Calculated properties

PET-OMAD-S+D3(BJ) (machine-learned potential) gives Al3 As1 P1 Sb1 (space group P3m1, No. 156) (-1% [11-20] uniaxial strain) a softest optical mode frequency at q = 0 (negative if unstable) of 48.87 cm^-1.
PBE gives In1 N3 Sc2 (space group Immm, No. 71) a G_VRH of 117.7 GPa and a Young's modulus (Voigt–Reuss–Hill average) of 291.0 GPa.